| Compound | System | Theory | Remark | Transition-state energy (relative to the separated reactants) [eV] | Activation barrier (from the adsorbed state) [eV] |
|---|---|---|---|---|---|
| bare W(110) | reaction [C5H15N2Si]* + Hf(NMe2)4 → NMe2* + [C5H15N2Si]Hf(NMe2)3* (Hf(NMe2)4 = tetrakis(dimethylamido)hafnium) at a full inhibitor layer of tris(dimethylamino)(methyl)silane (bound by SiMe(NMe2)3 → SiC5H15N2* + C2H6N*; 1.3 per nm²), 1.48 nm² cell | rev-vdW-DF2//r2SCAN+rVV10 | not checked against measurements; from a constrained structure, not a true saddle | 3.07 | 3.87 |